Calculated properties

The (01-15) surface of HgZnSe2 in R3m was studied in r2SCAN+rVV10 (remark: may be polar), where its surface energy σ equals 0.48 J/m².
Within r2SCAN meta-GGA, the (311) surface of zinc-blende GaAs in F-43m is found to have a surface energy σ of 0.90 J/m². When GaAs (F-43m) is measured, the surface energy is 0.87 J/m² ((110) face, fracture energy, fracture experiments).
The (101) surface of TiV5 in P-1 was studied in r2SCAN meta-GGA, where its surface energy σ equals 2.38 J/m².
A (111)-oriented surface of Ti$_5$TaCo$_4$ in P4/mmm was studied in r2SCAN meta-GGA, where its surface energy σ equals 2.43 J/m².
Within r2SCAN+rVV10, a (20$\bar{2}$1)-oriented surface of hexagonal lithium peroxide in P6$_3$/mmc (remark: may be polar) is found to have a surface energy σ of 1.11 J/m².
Within r2SCAN meta-GGA, the (11-23) surface of MnGe in P63/mmc is found to have a surface energy σ of 1.26 J/m².
Within r2SCAN+rVV10, a (100)-oriented surface of TlBiP$_2$S$_6$ in P2$_1$ is found to have a surface energy σ of 0.28 J/m².
The (010) surface of Ti4Mn3Pt in Pmmm was studied in r2SCAN meta-GGA, where its surface energy σ equals 1.99 J/m².